Computed values

According to HSE06, Fe2Co3Pd4 in C2/m has a density of states within about 0.2 eV of the Fermi level of 0.329 states/eV per atom, a spin polarisation near the Fermi level of -40.43 % and a largest spin moment on one atom of 3.515 μB.